Computed values

electron-attachment-induced fragmentation of vapor-phase TaH$_2$Cl$_2$ into TaHCl$_2$⁻ and neutral H | r2SCAN-D4//ωB97X-D3(BJ) (remark: not checked against measurements; a ground state's spin is unsure) | thermodynamic threshold (T = 0 K) 1.85 eV
gas-phase dissociative electron attachment e⁻ + pyridine → C5H4N⁻ (SMILES [c]1ccncc1) + H | PBE0-D3(BJ)//ωB97X-D3(BJ) (remark: not checked against measurements) | thermodynamic threshold (T = 0 K) 3.34 eV
gas-phase dissociative electron attachment e⁻ + Hf(NMe2)2(OEt) → Hf(NMe2)2 + OEt⁻ | ωB97M-V//ωB97X-D3(BJ) (remark: not checked against measurements) | thermodynamic threshold (T = 0 K) 3.27 eV
gas-phase dissociative electron attachment e⁻ + Al(vinyl)Cl2 → Al(vinyl)Cl + Cl⁻ | B2GP-PLYP-D3(BJ)//ωB97X-D3(BJ) (remark: not checked against measurements) | thermodynamic threshold (T = 0 K) 1.56 eV
gas-phase dissociative ionization e⁻ + SiCl(NMe2)3 → SiCl(NMe2)2⁺ + NMe2 + 2 e⁻ | PBE0-D3(BJ)//ωB97X-D3(BJ) (remark: not checked against measurements) | thermodynamic threshold (T = 0 K) 9.84 eV
O-atom loss on electron ionization of gaseous HCHO (products: CH$_2$⁺ + O + 2 e⁻) | ωB97M-V//ωB97X-D3(BJ) (remark: not checked against measurements) | thermodynamic threshold (T = 0 K) 17.98 eV
gas-phase ion-pair formation e⁻ + Mo(NtBu)Br → MoBr⁻ + NtBu⁺ (rearranged) + e⁻ | ωB97M-V//ωB97X-D3(BJ) (remark: not checked against measurements) | thermodynamic threshold (T = 0 K) 9.20 eV
gas-phase dissociative ionization e⁻ + YH(NHMe)2 → YH(NHMe)⁺ + NHMe + 2 e⁻ | r2SCAN-D4//ωB97X-D3(BJ) (remark: not checked against measurements) | thermodynamic threshold (T = 0 K) 9.32 eV
gas-phase dissociative electron attachment e⁻ + Li(Me-amd) → Li⁻ + Me-amd, Me-amd: N,N'-dimethylacetamidinato | B2GP-PLYP-D3(BJ)//ωB97X-D3(BJ) (remark: not checked against measurements) | thermodynamic threshold (T = 0 K) 3.41 eV
gas-phase dissociative electron attachment e⁻ + SiMe3(CH2Ph) → SiMe3⁻ + CH2Ph | ωB97M-V//ωB97X-D3(BJ) (remark: not checked against measurements) | thermodynamic threshold (T = 0 K) 2.62 eV
the gas-phase dissociative ionization e⁻ + Zr(NH2)2(NMe2)2 → Zr(NH2)(NMe2)2⁺ + NH2 + 2 e⁻ | PBE0-D3(BJ)//ωB97X-D3(BJ) (remark: not checked against measurements) | thermodynamic threshold (T = 0 K) 9.42 eV
electron-induced heterolytic cleavage COCl$_2$ → ClCO⁺ + Cl⁻ in the gas phase | ωB97M-V//ωB97X-D3(BJ) (remark: not checked against measurements) | thermodynamic threshold (T = 0 K) 8.01 eV
the gas-phase dissociative ionization e⁻ + WPhCl5 → WPhCl4 + Cl⁺ + 2 e⁻ | B2GP-PLYP-D3(BJ)//ωB97X-D3(BJ) (remark: not checked against measurements) | thermodynamic threshold (T = 0 K) 14.90 eV
gas-phase dissociative ionization e⁻ + n-C6H14 → nBu⁺ (rearranged) + C2H5 + 2 e⁻, parent molecule: hexane | CCSD(T)//ωB97X-D3(BJ) | thermodynamic threshold (T = 0 K) 10.87 eV
the gas-phase dissociative ionization e⁻ + AsMe2(SMe) → AsMe2 + SMe⁺ + 2 e⁻ | PBE0-D3(BJ)//ωB97X-D3(BJ) (remark: not checked against measurements) | thermodynamic threshold (T = 0 K) 11.70 eV
gas-phase ion-pair formation e⁻ + Ta(NtBu)(NH2)3 → Ta(NtBu)(NH2)2⁺ + NH2⁻ + e⁻ | B2GP-PLYP-D3(BJ)//ωB97X-D3(BJ) (remark: not checked against measurements) | thermodynamic threshold (T = 0 K) 9.96 eV
the gas-phase dissociative electron attachment e⁻ + SiF3 → SiF2⁻ + F | r2SCAN-D4//ωB97X-D3(BJ) (remark: not checked against measurements) | thermodynamic threshold (T = 0 K) 4.29 eV
electron-attachment-induced fragmentation of vapor-phase PHBr into PBr⁻ and neutral H | CCSD(T)//ωB97X-D3(BJ) (remark: not checked against measurements) | thermodynamic threshold (T = 0 K) 1.75 eV
Ru(CO)$_4$ + Br⁻ channel of DEA to gaseous RuBr(CO)$_4$ | ωB97M-V//ωB97X-D3(BJ) (remark: not checked against measurements) | thermodynamic threshold (T = 0 K) -0.81 eV
gas-phase dissociative ionization e⁻ + SiCl3(dmp) → SiCl2(dmp)⁺ + Cl + 2 e⁻, dmp: 3-dimethylaminopropyl | r2SCAN-D4//ωB97X-D3(BJ) (remark: not checked against measurements) | thermodynamic threshold (T = 0 K) 9.09 eV
the gas-phase dissociative electron attachment e⁻ + CF2Cl2 → CFCl2⁻ + F | CCSD(T)//ωB97X-D3(BJ) (remark: not checked against measurements) | thermodynamic threshold (T = 0 K) 2.82 eV
gas-phase dissociative ionization e⁻ + Ru(CO)2(PMe3) → Ru(CO)(PMe3) + CO⁺ + 2 e⁻ | PBE0-D3(BJ)//ωB97X-D3(BJ) (remark: not checked against measurements; a ground state's spin is unsure) | thermodynamic threshold (T = 0 K) 16.02 eV
the gas-phase dissociative ionization e⁻ + SnF2 → SnF⁺ + F + 2 e⁻ | ωB97M-V//ωB97X-D3(BJ) (remark: not checked against measurements) | thermodynamic threshold (T = 0 K) 12.44 eV
OsBr + Br⁻ channel of DEA to gaseous OsBr$_2$ | ωB97M-V//ωB97X-D3(BJ) (remark: not checked against measurements; includes a large, rough spin-orbit shift) | thermodynamic threshold (T = 0 K) 0.33 eV